DFT results

monoclinic C10H8N2O8 (space group P2_1/c, no. 14) by r2SCAN+rVV10 => pressure coefficient of the band gap dE_g/dP -81.6 meV/GPa, calculated derivative of the band gap with respect to ln V 1.74 eV, calculated direct band gap deformation potential ∂Eg,dir/∂ln V 2.34 eV, bulk modulus (K) 21.3 GPa